DFT results

Compound  System  Theory  Maximum restoring force F_max on O [eV/Å]  Oxygen height increase Δh at peak force [Å]  Ejection angle from the surface normal as the O clears the surface [°]  Lateral KE of the ejected O as it comes clear [eV]  Substrate kinetic energy as the oxygen atom escapes from the surface [eV]  Greatest atomic displacement in the substrate at the instant the recoiling O escapes [Å]
bare α-quartz SiO2(0001), closed by siloxane bridges  recoil ejection of O from the surface, kick 50° from the outward normal at a random open azimuth to the O atom, which has 2 O-Si bonds to the surface and is outermost, 1.44 nm² cell at 0 K, one trajectory after a recoil of 12.07 eV  r2SCAN molecular dynamics  5.73  0.68  16  0.04  2.22  0.72
(110) surface of tungsten, initially bare, with 1.2 oxygen atoms added per square nanometer  recoil ejection of O from the surface, outermost O atom with 3 O-W bonds to the surface, 7.635 eV recoil along the outward surface normal, 0.85 nm² cell, 0 K, single trajectory  r2SCAN molecular dynamics  5.33  0.89  1  0.00  0.13  0.11